First-principles data

Within ωB97X-D3(BJ), gaseous InMe2(NSi2H6)⁻ (doublet, anion of: (disilylamido)dimethylindium) is found to have a zero point energy (ZPE) of 3.430 eV.
Within r²SCAN on HSE06 geometries, a missing Ga atom next to a missing N atom in gallium nitride (GaN) (charge -1, spin 1/2, about C1 symmetry, nucleus: Ga with 4 N at 1.92 to 1.96 Å, 1.92 Å from the atom with the most spin, the higher in isotropic coupling's size of 2 such) (remark: the isotropic part lacks core polarization; in a test radical the isotropic part was over 25% off the all-electron value) is found to have a Fermi contact term for ⁶⁹Ga of -101 MHz and an anisotropic part (A∥ − a_iso)/2 of the ⁶⁹Ga hyperfine interaction of 0.95 MHz.
Within transition-state theory on optB88-vdW//r²SCAN+rVV10, tetrakis(dimethylamido)hafnium adsorbed on a full inhibitor layer of benzotriazole (bound by benzotriazole → C6H5N3*; 1.9 per nm²) on bare Ru(0001) surface (1.57 nm² cell, gas at 10 Pa) (remark: not checked against measurements; with estimated vibrations) is found to have a log10 of the equilibrium fractional coverage by the intact molecule at 250 °C, ignoring reactions of -6.2.
Within r2SCAN, an In atom (bonded to 6 O at 2.08 to 2.42 Å) in amorphous In-Ga-Zn oxide (In:Ga:Zn = 4:2:3) (defect-free, quenched sample 6) (remark: such values missed their lab check, which had only other elements; a learned potential made the glass) is found to have a ¹¹⁵In C_Q of -138 MHz and an EFG asymmetry parameter η of 0.14.
Within r2SCAN, an O atom (bonded to 2 In and 2 Zn; 2.79 Å from the defect) at an O vacancy holding one H (charge +1; as H on metal; the missing O was bonded to 3 In and 1 Zn; nearest metals In at 1.9 Å, In at 2.5 Å, In at 2.5 Å, Zn at 2.6 Å and In at 3.3 Å) in amorphous mixed oxide of indium, gallium and zinc in the atomic proportions 5:1:3 (remark: such values missed their lab check; a learned potential made the glass; includes a lasting rearrangement of the glass; the sign means little, as η is near 1) is found to have a ¹⁷O C_Q of -1.75 MHz and an EFG asymmetry parameter η of 0.99.
Within harmonic transition-state theory on rev-vdW-DF2, the elementary step CH3CH2CH2CH3* + * → CH3CH2CH2CH2* + H* on RuAl(100) with Al termination (remark: this method missed its lab check on barriers) is found to have a base-10 logarithm of the forward reaction rate constant in s⁻¹ at 200 °C of -2.1, a base-10 logarithm of the forward reaction rate constant in s⁻¹ at 300 °C of 0.3, a base-10 logarithm of the forward reaction rate constant in s⁻¹ at 400 °C of 2.0, a log10 of the reverse rate constant in s⁻¹ at 300 °C, per site at unit coverages of 1.0 and a log10 of the reactive sticking probability at 300 °C of -12.1.
A (111)-oriented surface of copper (Cu) (space group Fm-3m, #225) (16.5 Å slab, relaxed in the 1×1 cell, cut between atomic planes 2.06 Å apart, for the outermost Cu atom) was studied in r2SCAN, where its outward relaxation relative to the bulk-terminated position equals -0.04 Å, its lateral atomic relaxation from the bulk-truncated position equals 0.00 Å, its q_Bader equals -0.03 e and its nearest-neighbour Cu-Cu distance equals 2.511 Å.
the aqueous-phase equilibrium with reactants [Ag(H2O)5]⁺ + C6H5N3 and products [Ag(C6H5N3)(H2O)3]⁺ + 2 H2O (ligand, in any protonation state: benzotriazole) was studied in LC-ωPBE-D3(BJ)/SMD//B3LYP-D4 with no outer waters (remark: the same calculation in ωB97M-V/SMD missed its lab check; the method's mean absolute error on like measurements is 8.8 log units; a structure keeps a stray imaginary mode), where its log K for binding at 25 °C equals 0.7.